First-principles data

r2SCAN+U gives the (001) surface of NiAu2F8 (P21/c) (ending in F over F and Au, from the bulk band edges) an E$_{vac}$ − E$_{VBM}$ of 10.00 eV.
r2SCAN+U gives the (100) surface of Ga2VMoO6 (C2/c) (ending in Ga over O, from the bulk band edges) an E$_{vac}$ − E$_{VBM}$ of 5.99 eV.